At the r2SCAN+rVV10 level, the (11-22) facet of ScRa3Po2S3 in P6_3/mcm, #193 shows a surface energy of 0.59 J/m².
According to DFT-r2SCAN, the (21-31) facet of Zr2Hf in P6/mmm, #191 has a surface energy of 2.09 J/m².
According to r2SCAN+rVV10, the (001) facet of YbCs2I2Br2 in I4/mmm, #139 has a surface energy of 0.14 J/m².
According to r2SCAN+rVV10, the (210) surface of LaNiSnH in Pnma (no spin) has a surface energy of 1.13 J/m².
According to DFT-r2SCAN, the (021) facet of PaSi in Cmcm, #63 has a surface energy of 1.61 J/m².
According to r2SCAN+D4, the (100) facet of boron fluoride oxide in Pmn2_1, #31 has a surface energy of 0.20 J/m².
At the DFT-PBE level, the (010) facet of IrTi in Cmcm, #63 shows a surface energy of 1.69 J/m².
At the r2SCAN+rVV10 level, the (221) surface of Pb3Bi in Pm-3m shows a surface energy of 0.45 J/m².
According to r2SCAN+rVV10, the (103) surface of LaCu2Ge2 in I4/mmm has a surface energy of 1.23 J/m².
At the DFT-r2SCAN level, the (10-13) surface of BaAgAs in P63/mmc shows a surface energy of 0.71 J/m².
At the DFT-PBE level, the (111) facet of trinickel phosphide in Pm-3m, #221 (ISPIN = 1) (remark: perhaps lowered by a distortion) shows a surface energy of 1.26 J/m².
According to DFT-PBE, the (100) facet of CaBaSi in Pnma, #62 has a surface energy of 0.53 J/m².
According to DFT-r2SCAN, the (310) facet of ThLa3ON3 in Pm-3m, #221 has a surface energy of 1.11 J/m².
According to DFT-r2SCAN, the (10-13) facet of PdLaGe in P6_3/mmc, #194 has a surface energy of 1.09 J/m².
According to r2SCAN+rVV10, the (001) facet of Cd2Ir4B3 in Amm2, #38 has a surface energy of 0.93 J/m².
According to r2SCAN+rVV10, the (110) surface of LaCoSb2 in P4/nmm has a surface energy of 1.25 J/m².
At the DFT-r2SCAN level, the (10-10) facet of Zn2Cu3La in P6/mmm, #191 shows a surface energy of 1.13 J/m².
According to r2SCAN+rVV10, the (001) facet of Rh4Os5Ti8Na2 in I4/mmm, #139 has a surface energy of 0.26 J/m².
At the r2SCAN+rVV10 level, the (110) facet of Ga7Pt3 in Im-3m, #229 shows a surface energy of 1.37 J/m².
At the r2SCAN+rVV10 level, the (0001) facet of dihafnium selenide in P-3m1, #164 shows a surface energy of 1.34 J/m².
At the DFT-PBE level, the (0001) facet of Re4HfCe in P-3m1, #164 (another termination) shows a surface energy of 2.00 J/m².
At the r2SCAN+rVV10 level, the (001) facet of AuLa2O2 in I4/mmm, #139 shows a surface energy of 0.94 J/m².
At the r2SCAN+rVV10 level, the (110) surface of Na3Pd8Pb5 in Pm-3m shows a surface energy of 0.70 J/m².
According to r2SCAN+rVV10, the (111) surface of half-Heusler LuNiSb in F-43m (no spin) (remark: may be polar) has a surface energy of 1.91 J/m².
At the DFT-r2SCAN level, the (111) facet of InZrPt2 in Fm-3m, #225 shows a surface energy of 1.30 J/m².
At the DFT-r2SCAN level, the (110) facet of Heusler GaTaRu2 in Fm-3m, #225 shows a surface energy of 2.70 J/m².
At the DFT-PBE level, the (130) facet of PtAc in Cmcm, #63 shows a surface energy of 0.88 J/m².
According to r2SCAN+rVV10, the (110) facet of PbPt3H in Pm-3m, #221 (another termination) (remark: perhaps lowered by a distortion) has a surface energy of 0.57 J/m².
According to r2SCAN+rVV10, the (310) facet of BaK2Te2 in Pnma, #62 has a surface energy of 0.38 J/m².
According to DFT-r2SCAN, the (111) surface of Li2IrZn in F-43m has a surface energy of 0.96 J/m².
At the DFT-PBE level, the (001) facet of Th2KTe6 in Amm2, #38 shows a surface energy of 0.18 J/m².
According to DFT-r2SCAN, the (001) facet of Pd2Hf2Na in I4/mmm, #139 has a surface energy of 0.50 J/m².